DFT results

With Boltzmann equation in r2SCAN+rVV10, we obtain for monoclinic Cs<sub>4</sub>Si<sub>4</sub>Te<sub>3</sub>Se<sub>7</sub> in Cc a coherence fraction κ<sub>C</sub>/(κ<sub>P</sub> + κ<sub>C</sub>) at 300 K in vdW-corrected r2SCAN of 54 %, a max-to-min anisotropy ratio of the phonon thermal conductivity at 300 K from r²SCAN BTE calculations of 1.73, a lattice thermal conductivity along the least conductive direction at 300 K (BTE, r2SCAN) of 0.17 W/m·K, a mean phonon Γ/ω (r2SCAN+vdW, 300 K) of 4.3 % and an orientation-averaged phonon thermal conductivity at 300 K from r²SCAN Boltzmann transport calculations of 0.23 W/m·K.
Calculations on Tl2In10Sn3Te19 in C2 with Boltzmann equation in r2SCAN+rVV10 yield a coherence fraction κ<sub>C</sub>/(κ<sub>P</sub> + κ<sub>C</sub>) at 300 K in vdW-corrected r2SCAN of 44 %, a max-to-min anisotropy ratio of the phonon thermal conductivity at 300 K from r²SCAN BTE calculations of 1.60, a lattice thermal conductivity along the least conductive direction at 300 K (BTE, r2SCAN) of 0.20 W/m·K, a mean phonon Γ/ω (r2SCAN+vdW, 300 K) of 4.6 % and an orientation-averaged phonon thermal conductivity at 300 K from r²SCAN Boltzmann transport calculations of 0.25 W/m·K.